First-principles data

According to DFT-HSE06, Os at the Hf position (Os_Hf) in monoclinic hafnium oxide [P21/c] (charge +1, spin 3/2, about C1 symmetry, nucleus: O with 1 Os at 1.94 Å and 2 Hf at 2.11 Å, 1.94 Å from the atom with the most spin) has a smallest-magnitude principal value of the ¹⁷O hyperfine tensor of -2.42 MHz, a ¹⁷O A-tensor eigenvalue of intermediate magnitude of 3.79 MHz, a largest-magnitude principal value of the ¹⁷O hyperfine tensor of -11.8 MHz and a core spin-polarisation contribution to A_iso(¹⁷O) of 3.94 MHz. At the DFT-HSE06 level, a V_O–F complex near the o-Hf0.5Zr0.5O2(100)/a-Al2O3 interface (in the amorphous Al2O3, 0.0 Å away from interface 1) (remark: one site in one model; a lower structure may be missing; not checked against measurements) shows a passivation energy referenced to molecular F2, negative when exothermic, with EF at mid-gap of orthorhombic Hf0.5Zr0.5O2 of -4.36 eV and a passivation reaction energy (negative if exothermic) from HF, releasing 1/2 H2 (Fermi level at mid-gap of orthorhombic Hf0.5Zr0.5O2) of -1.45 eV. According to rev-vdW-DF2, the reaction AlCpI* → Al(Cp)* + I* on Al-terminated NiAl(100) has a breaking Al-I bond distance at the TS of 3.15 Å, a magnitude of the imaginary frequency at the transition state in the rigid-slab approximation of 25 cm^-1, a transition-state net Bader charge of the adsorbate of -3.11 e and a ZPVE correction to the forward barrier height of -0.01 eV. According to r2SCAN on HSE06 geometries, a Mg–Fe defect pair (Mg_Ga–Fe_Ga) in β-gallium oxide [C2/m] (charge +1, spin 3/2, on the Ga site with 6 O at a mean 2.00 Å and the Ga site with 6 O at a mean 2.00 Å, about C1 symmetry, nucleus: O with 1 Fe at 1.83 Å and 2 Ga at 1.91 to 2.05 Å, 1.83 Å from the atom with the most spin) (remark: the ground state is unsure) has a ¹⁷O nuclear quadrupole coupling e²Qq/h of -5.56 MHz and a Voronoi atomic spin population ρ of 0.103 electrons.